{"formula": "V_O defect in amorphous InGaZnO4 with a low density of 5.53 g/cm³", "case": "168-atom supercell, sample 6", "xc": "r2SCAN + transition-state theory", "remark": "a learned potential made the glass; not checked against measurements", "log10 of the defect's diffusivity in cm²/s (charge +2, at 100 °C)": -17.6, "log10 of the defect's diffusivity in cm²/s (charge +2, at 200 °C)": -14.2, "log10 of the defect's diffusivity in cm²/s (charge +2, at 300 °C)": -12.0, "log10 of the defect's diffusivity in cm²/s (charge +2, at 400 °C)": -10.5}
{"formula": "an O vacancy in amorphous In-Ga-Zn oxide (In:Ga:Zn = 4:2:3)", "case": "168-atom sample no. 6", "xc": "r2SCAN + transition-state theory", "remark": "a learned potential made the glass; not checked against measurements; corrected for the glass's own relaxation", "log10 of the defect's diffusivity in cm²/s (charge +2, at 100 °C)": -19.9, "log10 of the defect's diffusivity in cm²/s (charge +2, at 200 °C)": -16.1, "log10 of the defect's diffusivity in cm²/s (charge +2, at 300 °C)": -13.6, "log10 of the defect's diffusivity in cm²/s (charge +2, at 400 °C)": -11.9}
{"formula": "interstitial H in amorphous Ga-Zn oxide (Ga:Zn = 5:1)", "case": "174-atom sample no. 1", "xc": "r2SCAN + transition-state theory", "remark": "a learned potential made the glass; the activation energy is too high, to judge by measurements", "log10 of the defect's diffusivity in cm²/s (at 100 °C, Fermi level at the conduction band minimum, with trapping at charge -1)": -19.4, "log10 of the defect's diffusivity in cm²/s (at 200 °C, Fermi level at the conduction band minimum, with trapping at charge -1)": -15.7, "log10 of the defect's diffusivity in cm²/s (at 300 °C, Fermi level at the conduction band minimum, with trapping at charge -1)": -13.2, "log10 of the defect's diffusivity in cm²/s (at 400 °C, Fermi level at the conduction band minimum, with trapping at charge -1)": -11.5}
{"formula": "an O vacancy in amorphous In-Ga-Zn oxide (In:Ga:Zn = 2:3:1)", "case": "174-atom sample no. 7", "xc": "HISS + transition-state theory with r2SCAN prefactors", "remark": "a learned potential made the glass; not checked against measurements; a lower path may be missing", "log10 of the defect's diffusivity in cm²/s (charge +2, at 100 °C)": -23.7, "log10 of the defect's diffusivity in cm²/s (charge +2, at 200 °C)": -19.0, "log10 of the defect's diffusivity in cm²/s (charge +2, at 300 °C)": -16.0, "log10 of the defect's diffusivity in cm²/s (charge +2, at 400 °C)": -13.8}
{"formula": "H_i defect in amorphous Ga-Zn oxide, cation ratio Ga:Zn = 1:2", "case": "average of all samples", "xc": "HSE06 + transition-state theory with r2SCAN prefactors", "remark": "a learned potential made the glass; the activation energy is too high, to judge by measurements", "log10 of the defect's diffusivity in cm²/s (at 100 °C, Fermi level at the conduction band minimum, with trapping at charge -1)": -19.4, "log10 of the defect's diffusivity in cm²/s (at 200 °C, Fermi level at the conduction band minimum, with trapping at charge -1)": -15.6, "log10 of the defect's diffusivity in cm²/s (at 300 °C, Fermi level at the conduction band minimum, with trapping at charge -1)": -13.1, "log10 of the defect's diffusivity in cm²/s (at 400 °C, Fermi level at the conduction band minimum, with trapping at charge -1)": -11.4}
{"formula": "interstitial hydrogen in amorphous Ga2O3", "case": "180-atom supercell, sample 3", "xc": "r2SCAN + transition-state theory", "remark": "a learned potential made the glass; the activation energy is too high, to judge by measurements", "log10 of the defect's diffusivity in cm²/s (at 100 °C, Fermi level at the conduction band minimum, with trapping at charge -1)": -17.6, "log10 of the defect's diffusivity in cm²/s (at 200 °C, Fermi level at the conduction band minimum, with trapping at charge -1)": -14.1, "log10 of the defect's diffusivity in cm²/s (at 300 °C, Fermi level at the conduction band minimum, with trapping at charge -1)": -11.9, "log10 of the defect's diffusivity in cm²/s (at 400 °C, Fermi level at the conduction band minimum, with trapping at charge -1)": -10.4}
{"formula": "an O vacancy in amorphous In-Ga-Zn oxide (In:Ga:Zn = 2:1:2)", "case": "mean over samples", "xc": "HSE06 (relaxed in HSE06) + transition-state theory with r2SCAN prefactors", "remark": "a learned potential made the glass; not checked against measurements", "log10 of the defect's diffusivity in cm²/s (at 100 °C, Fermi level at the conduction band minimum, with trapping at charge 0)": -20.5, "log10 of the defect's diffusivity in cm²/s (at 200 °C, Fermi level at the conduction band minimum, with trapping at charge 0)": -16.5, "log10 of the defect's diffusivity in cm²/s (at 300 °C, Fermi level at the conduction band minimum, with trapping at charge 0)": -14.0, "log10 of the defect's diffusivity in cm²/s (at 400 °C, Fermi level at the conduction band minimum, with trapping at charge 0)": -12.2}
{"formula": "hydrogen interstitial (H_i) in a-In-Ga-Zn-O with In:Ga:Zn = 1:4:1", "case": "174-atom supercell, sample 7", "xc": "HSE06 (relaxed in HSE06) + transition-state theory with r2SCAN prefactors", "remark": "a learned potential made the glass; the activation energy is too high, to judge by measurements", "log10 of the defect's diffusivity in cm²/s (charge +1, at 100 °C)": -18.7, "log10 of the defect's diffusivity in cm²/s (charge +1, at 200 °C)": -15.2, "log10 of the defect's diffusivity in cm²/s (charge +1, at 300 °C)": -12.9, "log10 of the defect's diffusivity in cm²/s (charge +1, at 400 °C)": -11.3}
{"formula": "hydrogen interstitial (H_i) in a-In-Ga-Zn-O with In:Ga:Zn = 1:2:1", "case": "171-atom supercell, sample 7", "xc": "HISS + transition-state theory with r2SCAN prefactors", "remark": "a learned potential made the glass; the activation energy is too high, to judge by measurements", "log10 of the defect's diffusivity in cm²/s (at 100 °C, Fermi level at the conduction band minimum, with trapping at charge -1)": -16.8, "log10 of the defect's diffusivity in cm²/s (at 300 °C, Fermi level at the conduction band minimum, with trapping at charge -1)": -11.4, "log10 of the defect's diffusivity in cm²/s (at 400 °C, Fermi level at the conduction band minimum, with trapping at charge -1)": -10.0}